Simulation summary

Task: estimate the DFT-r2SCAN result for the (103) surface plane of BaCu3Se3 (Immm).
Answer: workfunction 4.44 eV

Q: What does DFT-r2SCAN give for the (10-14) surface plane of Hf2Zr3N4 (P-3m1)?
A: The workfunction is 2.55 eV.